Task: estimate the DFT-PBEsol result for C15 Ni2Hf (Fd-3m, #227) (r²SCAN geometry).
Answer: ballistic-limit conductance per cross-sectional area, current crossing the (001) plane 0.493 ×10¹⁵ S/m², ballistic-limit conductance per cross-sectional area, current crossing the (110) plane 0.511 ×10¹⁵ S/m² and ballistic-limit conductance per cross-sectional area, current crossing the (111) plane 0.527 ×10¹⁵ S/m²

Task: estimate the HSE06-D3(BJ)//r2SCAN+rVV10 with a ωB97M-V cluster correction result for the reaction H* + H* → H2(g) (recombinative desorption) at neighbouring atoms of two dimers in one row (Ge-H and Ge-H) on H-covered Si(001)-2×1, with its top two layers of Ge (in-plane supercell area 2.36 nm²) (remark: r2SCAN+rVV10 missed its lab check on barriers).
Answer: Ea,overall incl. desorption (largest energy increase from any state to a later one) 1.86 eV

Q: What does DD-r2SCAN give for N(i) in beta-Ga2O3 (C2/m, #12) (total magnetization (μB): 2 for q = +1, 1 for q = 0, metastable minimum for q = +1) (remark: the host also self-traps holes; such barriers missed their lab check, and real ones can be far lower)?
A: The ΔEb for hole capture, q = 0 (classical, from potential energy curves along the configuration coordinate) is 0.47 eV and the Marcus barrier height for hole trapping at the defect with charge 0 is 0.29 eV.

Q: What does ωB97M-V//ωB97X-D3(BJ) give for the gas-phase electron-impact dissociative ionization IrF3(OH) + e⁻ → OH⁺ + IrF3 + 2e⁻ (remark: not checked against measurements)?
A: The thermochemical threshold at 0 K is 16.11 eV.

Task: estimate the HSE06 on r2SCAN geometries result for a Si vacancy in the core of an undissociated 60° dislocation in Si (Fd-3m, #227) (Burgers vector 1/2⟨110⟩, line along ⟨110⟩, glide plane (111), core structure: glide set, with a 5/7 ring and its core atoms paired along the line, one defect per 15.4 Å of line) (remark: the same calculation in r2SCAN missed its lab check).
Answer: defect–dislocation binding energy for q = 0, positive for attraction 3.64 eV

Task: estimate the LAK on r2SCAN geometries result for an O atom (bonded to 1 Ga and 2 Zn; 3.61 Å from the defect) at an O vacancy (charge +2; the missing O was bonded to 1 In, 1 Ga and 1 Zn; nearest metals Zn at 2.3 Å, In at 2.6 Å, Ga at 2.7 Å, Zn at 3.2 Å and In at 3.4 Å) in amorphous InGaZnO4 (a-InGaZnO4) (remark: such values missed their lab check; a learned potential made the glass).
Answer: C_Q(¹⁷O) 5.01 MHz

Task: estimate the harmonic transition-state theory on r2SCAN+rVV10//rev-vdW-DF2 result for *H2O → *OH + *H on Mo(110) predosed with oxygen to 10.7 atoms nm⁻² (slab cell with a surface area of 1.12 nm²) (remark: the same calculation in rev-vdW-DF2 missed its lab check on clean surfaces' barriers; the layer has a lower arrangement that the search missed; counts from the reactant's rearranged layer; any barrier to entering the layer is left out).
Answer: log10 of the reactive sticking probability at 300 °C, assuming no blocking by the layer -1.4

Q: What does TASK on r2SCAN geometries give for the (0001) I2 intrinsic stacking fault in Ge (P63/mmc, #194) (with a periodicity of 53 Å) (remark: not checked against measurements)?
A: The calculated bandgap of the fault-free crystal is 0.494 eV.